First-principles data

triclinic LiFeSe2 (lithium iron selenide) (space group P1) was studied in r²SCAN+rVV10, where its shear modulus μ equals 12 GPa and its modulus of elasticity in tension equals 33 GPa. Within r2SCAN meta-GGA, trigonal Sr2Th4H13 (strontium thorium hydride) (space group P3m1) is found to have a theoretical VBM–CBM gap of 0.00 eV. the hexagonal Nb6InTe3Se5 (11-20) surface (space group P-6) was studied in r2SCAN meta-GGA, where its surface energy per unit area equals 0.75 J m-2. trigonal BiPtTiO6 (bismuth platinum titanium oxide) (space group P312) was studied in r²SCAN+rVV10, where its net magnetic moment μ equals 0.00 μ_B/atom. Within GGA-PBEsol, a (100)-oriented surface of tetragonal Ba4TiTa3O12 (barium titanium tantalum oxide) (space group P4/mmm) is found to have a surface energy per unit area of 1.26 J m-2. SrSc3As3 (space group P4/nmm) was studied in r2SCAN meta-GGA (remark: the magnetic order is undecided), where its net magnetic moment μ equals 0.05 μ_B/atom. Within GGA-PBEsol, orthorhombic Ru2Fe3Nb2Ti3Sb5 (space group Imm2) is found to have a heat of formation of -0.40 eV per atom. orthorhombic HfSi6 (hafnium silicide) (space group Cmcm) was studied in r2SCAN meta-GGA, where its cell volume per atom equals 19.2 Å³/atom. Within HSE06 hybrid DFT, triclinic K2Gd3YCl8 (potassium gadolinium yttrium chloride) (space group P-1) is found to have a theoretical VBM–CBM gap of 1.21 eV. Within r2SCAN meta-GGA, tetragonal Nb3NiSi2 (niobium nickel silicide) (space group I4/mmm) is found to have a mass density of 7.24 g/cm3, a decomposition energy ΔEd (compound minus competing phases) of 103 meV/atom, a cohesive energy (E_coh) of 6.16 eV per atom and an electronic DOS g(EF) of 0.52 per eV per atom. monoclinic Sr2Zn2TiN4 (strontium zinc titanium nitride) (space group P21) was studied in r2SCAN meta-GGA, where its cell volume per atom equals 14.8 Å³/atom. Within r2SCAN meta-GGA, Ca2TiSe4 (space group Pnma) is found to have a cell volume per atom of 29.4 Å³/atom.